Computed values

Within DFT (r2SCAN), an O atom (bonded to 2 In and 1 Zn; 3.52 Å from the defect) at an O vacancy holding two H (charge +2; as one H on metal and a hydroxyl; the missing O was bonded to 2 Ga and 1 Zn; nearest metals Ga at 1.9 Å, Ga at 1.9 Å, Zn at 2.6 Å, In at 3.6 Å and Ga at 3.8 Å) in amorphous InGaZnO4 of low density (5.24 g/cm³) (remark: such values missed their lab check; a learned potential made the glass) is found to have a C_Q(¹⁷O) of 4.03 MHz and an electric field gradient asymmetry parameter of 0.69.

An O atom (neighbours Ga at 1.78 Å (which has 4 O), Ga at 1.81 Å (4 O); 3.04 Å from the defect) at an O vacancy holding one H (charge -1; as H on metal; the missing O was bonded to 3 Ga; nearest metals Ga at 1.1 Å, Ga at 1.6 Å, Ga at 2.5 Å, Ga at 3.1 Å and Ga at 3.4 Å) in Ga2O3 in the amorphous phase was studied in LAK on r2SCAN geometries (remark: such values missed their lab check; a learned potential made the glass; metals trap two of the electrons, and in HSE06 such forms are almost never as stable as charge +1; the sign means little, as η is near 1), where its C_Q(¹⁷O) equals 4.94 MHz and its electric field gradient asymmetry parameter equals 0.94.

Within HSE06 on r2SCAN geometries, an O atom (bonded to 2 In and 2 Zn; 3.51 Å from the defect) at an O vacancy (charge +2; the missing O was bonded to 1 In and 3 Zn; nearest metals Zn at 2.0 Å, In at 2.3 Å, Zn at 2.4 Å, Zn at 2.5 Å and In at 3.6 Å) in amorphous In-Ga-Zn oxide (In:Ga:Zn = 5:1:6) (remark: such values missed their lab check; a learned potential made the glass) is found to have a C_Q(¹⁷O) of 2.04 MHz.

An O atom (bonded to 2 Ga and 2 Zn; 2.90 Å from the defect) at an O vacancy (charge 0; the missing O was bonded to 1 Ga and 2 Zn; nearest metals Ga at 1.6 Å, Zn at 1.6 Å, Zn at 2.8 Å, Zn at 3.0 Å and Zn at 3.3 Å) in amorphous mixed oxide of indium, gallium and zinc in the atomic proportions 2:1:1 was studied in HSE06 on r2SCAN geometries (remark: such values missed their lab check; a learned potential made the glass), where its C_Q(¹⁷O) equals -2.47 MHz.

Within LAK on r2SCAN geometries, an O atom (bonded to 2 In and 1 Ga at 1.88 to 2.20 Å) in amorphous In-Ga-O with In:Ga = 1:5 (defect-free, quenched sample 2) (remark: such values missed their lab check; a learned potential made the glass) is found to have a C_Q(¹⁷O) of 5.10 MHz.

Within DFT (r2SCAN), an O atom (bonded to 4 In; 2.29 Å from the defect) at an O vacancy (charge +2; the missing O was bonded to 4 In and 1 Ga; nearest metals Ga at 2.2 Å, In at 2.2 Å, In at 2.4 Å, In at 2.5 Å and In at 2.6 Å) in amorphous In-Ga-O with In:Ga = 3:1 (remark: such values missed their lab check; a learned potential made the glass; includes a lasting rearrangement of the glass) is found to have a C_Q(¹⁷O) of 0.57 MHz and an electric field gradient asymmetry parameter of 0.44.

An O atom (bonded to 3 In and 1 Zn; 3.45 Å from the defect) at interstitial H (charge -1; as a hydroxyl; nearest metals In at 2.6 Å, In at 2.8 Å, Zn at 2.8 Å, In at 2.9 Å and Zn at 3.0 Å) in amorphous In-Ga-Zn oxide (In:Ga:Zn = 4:2:3) was studied in DFT (r2SCAN) (remark: such values missed their lab check; a learned potential made the glass; it may ionize in a larger cell; metals trap two of the electrons, and in HSE06 such forms are almost never as stable as charge +1), where its C_Q(¹⁷O) equals -1.75 MHz and its electric field gradient asymmetry parameter equals 0.56.

An O atom (bonded to 3 In and 1 Zn at 1.98 to 2.59 Å) in amorphous mixed oxide of indium, gallium and zinc in the atomic proportions 3:1:2 (defect-free, quenched sample 2) was studied in DFT (r2SCAN) (remark: such values missed their lab check; a learned potential made the glass), where its C_Q(¹⁷O) equals 1.70 MHz and its electric field gradient asymmetry parameter equals 0.63.

An O atom (bonded to 3 In and 1 Zn; 3.79 Å from the defect) at interstitial H (charge -1; as a hydroxyl; nearest metals In at 2.6 Å, Ga at 2.7 Å, In at 2.8 Å, In at 2.9 Å and In at 2.9 Å) in amorphous In-Ga-Zn oxide (In:Ga:Zn = 2:2:1) was studied in HSE06 on r2SCAN geometries (remark: such values missed their lab check; a learned potential made the glass; the structure isn't a minimum in HSE06; metals trap two of the electrons, and in HSE06 such forms are almost never as stable as charge +1; includes a lasting rearrangement of the glass), where its C_Q(¹⁷O) equals 2.40 MHz.

Within DFT (r2SCAN), an O atom (bonded to 1 In, 1 Ga and 2 Zn; 3.22 Å from the defect) at an O vacancy (charge +2; the missing O was bonded to 2 In, 1 Ga and 1 Zn; nearest metals Zn at 2.1 Å, In at 2.4 Å, Ga at 2.5 Å, In at 2.7 Å and Zn at 3.3 Å) in amorphous In-Ga-Zn oxide (In:Ga:Zn = 3:1:1) (remark: such values missed their lab check; a learned potential made the glass; includes a lasting rearrangement of the glass) is found to have a C_Q(¹⁷O) of -1.13 MHz and an electric field gradient asymmetry parameter of 0.38.

An O atom (bonded to 1 In and 3 Zn; 3.01 Å from the defect) at an O vacancy holding one H (charge +1; as H on metal; the missing O was bonded to 4 Zn; nearest metals Zn at 2.0 Å, Zn at 2.0 Å, Zn at 2.0 Å, Zn at 3.0 Å and Zn at 3.4 Å) in amorphous mixed oxide of indium, gallium and zinc in the atomic proportions 1:1:4 was studied in LAK on r2SCAN geometries (remark: such values missed their lab check; a learned potential made the glass), where its C_Q(¹⁷O) equals 3.55 MHz.

An O atom (bonded to 3 In and 1 Ga; 2.72 Å from the defect) at an O vacancy holding two H (charge 0; as two H on metals; the missing O was bonded to 4 In; nearest metals In at 2.1 Å, In at 2.2 Å, In at 2.6 Å, In at 2.6 Å and In at 3.5 Å) in amorphous In-Ga-O with In:Ga = 2:1 was studied in HSE06 on r2SCAN geometries (remark: such values missed their lab check; a learned potential made the glass), where its C_Q(¹⁷O) equals -2.10 MHz.

An O atom (bonded to 4 Zn; 3.12 Å from the defect) at interstitial H (charge +1; as a hydroxyl; nearest metals Zn at 2.4 Å, Zn at 2.5 Å, Zn at 2.5 Å, Zn at 2.6 Å and Zn at 2.6 Å) in amorphous Ga-Zn oxide (Ga:Zn = 1:5) was studied in LAK on r2SCAN geometries (remark: such values missed their lab check; a learned potential made the glass), where its C_Q(¹⁷O) equals -0.21 MHz.

Within DFT (r2SCAN), an O atom (bonded to 2 Ga and 1 Zn; 2.59 Å from the defect) at an O vacancy holding one H (charge +1; as H on metal; the missing O was bonded to 1 In and 3 Ga; nearest metals Ga at 1.6 Å, Ga at 2.3 Å, In at 2.4 Å, Ga at 2.5 Å and Ga at 3.1 Å) in amorphous In-Ga-Zn oxide (In:Ga:Zn = 1:3:2) (remark: such values missed their lab check; a learned potential made the glass; the sign means little, as η is near 1) is found to have a C_Q(¹⁷O) of -5.58 MHz and an electric field gradient asymmetry parameter of 0.91.

Within DFT (r2SCAN), an O atom (bonded to 3 In; 2.78 Å from the defect) at an O vacancy (charge +2; the missing O was bonded to 4 In; nearest metals In at 2.1 Å, In at 2.3 Å, In at 2.7 Å, In at 2.9 Å and In at 3.2 Å) in amorphous mixed oxide of indium, gallium and zinc in the atomic proportions 10:1:1 (remark: such values missed their lab check; a learned potential made the glass) is found to have a C_Q(¹⁷O) of 5.61 MHz and an electric field gradient asymmetry parameter of 0.16.

Within HSE06 on r2SCAN geometries, an O atom (bonded to 3 In and 1 Zn; 3.46 Å from the defect) at an O vacancy holding one H (charge -1; as H on metal; the missing O was bonded to 2 In, 1 Ga and 1 Zn; nearest metals Zn at 1.8 Å, In at 1.8 Å, Zn at 2.5 Å, In at 2.7 Å and In at 3.5 Å) in amorphous mixed oxide of indium, gallium and zinc in the atomic proportions 4:1:1 (remark: such values missed their lab check; a learned potential made the glass; it may ionize in a larger cell; metals trap two of the electrons, and in HSE06 such forms are almost never as stable as charge +1) is found to have a C_Q(¹⁷O) of 2.71 MHz.